DFT-HSE06 predicts that CoNiAs [#129] (remark: doubtful: the cells may be in different spin or electronic states, so their differences needn't come from the stated change) has a mean density of states in a window of roughly ±0.2 eV centred on EF of 0.217 states/eV per atom.
BLYP predicts that W₂CoAl₃ [#166] (under biaxial strain of -3% in the (0001) plane) has a mean density of states in a window of roughly ±0.2 eV centred on EF of 0.300 states/eV per atom.
DFT (LDA) predicts that BaAg2Si [P63/mmc] has a mean density of states in a window of roughly ±0.2 eV centred on EF of 0.433 states/eV per atom.
DFT-PBEsol gives Sc₄AuAg₂Al [#166] a mean density of states in a window of roughly ±0.2 eV centred on EF of 0.846 states/eV per atom, a Voigt–Reuss–Hill shear modulus of 35.41 GPa, a Hill-averaged Young's modulus of 94.53 GPa, a C11 of 156.7 GPa, a C12 of 73.48 GPa and a C13 of 55.65 GPa.
revTPSS predicts that MoCr₅ [#65] has a mean density of states in a window of roughly ±0.2 eV centred on EF of 0.670 states/eV per atom.
DFT-PBEsol gives rhombohedral elemental bismuth [#166] (+2.25% shear deformation between [11̄00] and [112̄0]) (remark: doubtful: the k-mesh, or the interpolation on it, may be too coarse) a mean density of states in a window of roughly ±0.2 eV centred on EF of 0.098 states/eV per atom.
TM predicts that Ta₂Nb₂C₅ [#8] has a mean density of states in a window of roughly ±0.2 eV centred on EF of 0.384 states/eV per atom.
DFT-HSE06 gives MoPd3Si5 [P3m1] (on the lattice of MoNi3Si5) a mean density of states in a window of roughly ±0.2 eV centred on EF of 0.273 states/eV per atom.
MS-PBEl gives CaLaFe₄Si₄ [#123] a mean density of states in a window of roughly ±0.2 eV centred on EF of 0.753 states/eV per atom.
vdW-DF-cx gives tantalum disulphide (TaS₂) [#166] a mean density of states in a window of roughly ±0.2 eV centred on EF of 0.497 states/eV per atom and an avg. Fermi velocity vF of 5.263 10⁵ m/s.
WC gives ZrPt₆Ag [#123] (under biaxial strain of -2.4% in the (001) plane) a mean density of states in a window of roughly ±0.2 eV centred on EF of 0.807 states/eV per atom.
r2SCAN+rVV10 gives Fe₇Ga₃ [#12] a mean density of states in a window of roughly ±0.2 eV centred on EF of 0.421 states/eV per atom, a degree of spin polarisation around EF of -17.65 % and a maximum atom-resolved spin moment of 2.646 μ_B.
v2-sregTM gives Ti₂Sn [#194] (+2.4% shear deformation between [11̄00] and [0001]) (remark: doubtful: the average over energy may be far from the value at the Fermi level itself, and can even change the other way) a mean density of states in a window of roughly ±0.2 eV centred on EF of 0.563 states/eV per atom.
DFT-PBEsol gives V₆RuCo [#200] (under uniaxial strain of +1% in the [001] direction, other dimensions fixed) a mean density of states in a window of roughly ±0.2 eV centred on EF of 0.884 states/eV per atom, an E(ε) − E(0) of 1.513 meV per atom and a uniaxial stress (tension positive) of 4.119 GPa.
DFT-PBEsol gives Fe₆InGe [#123] (+3% shear deformation between [110] and [001]) a mean density of states in a window of roughly ±0.2 eV centred on EF of 0.544 states/eV per atom, a degree of spin polarisation around EF of -62.35 %, a maximum atom-resolved spin moment of 2.401 μ_B, an E(ε) − E(0) of 4.244 meV per atom and a shear component of the stress tensor of 3.655 GPa.
DFT-HSE06 predicts that Ba3Ag2P4 [C2/m] (remark: doubtful) has a mean density of states in a window of roughly ±0.2 eV centred on EF of 0.303 states/eV per atom.
OFR2 gives Sr2Cu2Al [R-3m] (-2.4% biaxial strain in the (0001) plane) a mean density of states in a window of roughly ±0.2 eV centred on EF of 0.680 states/eV per atom.
WC gives BaMg₂Ag₄ [#139] a mean density of states in a window of roughly ±0.2 eV centred on EF of 0.328 states/eV per atom.
HSE12 gives La₃Cu₂Ga₄ [#12] a mean density of states in a window of roughly ±0.2 eV centred on EF of 0.403 states/eV per atom.
HSE06+D3(BJ) predicts that Si2C3 [Imma] (on the lattice of Ge2C3) has a mean density of states in a window of roughly ±0.2 eV centred on EF of 0.196 states/eV per atom.
vdW-DF-C09 gives Ir3Au5 [P4/mmm] (on the lattice of Ir3Rh5) a mean density of states in a window of roughly ±0.2 eV centred on EF of 1.050 states/eV per atom.
optB86b-vdW gives Cu3Au-type Ni₃In (+3% shear deformation between [001] and [110]) a mean density of states in a window of roughly ±0.2 eV centred on EF of 1.042 states/eV per atom, an avg. Fermi velocity vF of 2.300 10⁵ m/s, a degree of spin polarisation around EF of -47.85 %, a maximum atom-resolved spin moment of 0.251 μ_B, an E(ε) − E(0) of 3.501 meV per atom and a shear component of the stress tensor of 2.927 GPa.
DFT-r2SCAN predicts that GeSi₂C₂Sn [#119] has a mean density of states in a window of roughly ±0.2 eV centred on EF of 0.125 states/eV per atom.
MS-B86bl predicts that Co4AgNi [P-6m2] has a mean density of states in a window of roughly ±0.2 eV centred on EF of 0.602 states/eV per atom, a degree of spin polarisation around EF of -51.24 % and a maximum atom-resolved spin moment of 1.822 μ_B.